DFT results

formula; space group; case; method; remark; result
ScSbSe2Te; -; neutral Te-on-Sb antisite defect (TeSb) (site 3 of 3) in a sheet, 30-atom supercell; hybrid DFT (HSE06); doubtful; "total spin magnetic moment of the cell 0.000 μ_B; highest spin moment of any atom 0.000 μ_B"
SnInSbTe4; R3m, rhombohedral; -; rev-vdW-DF2; -; atomic volume 31.8 A^3/atom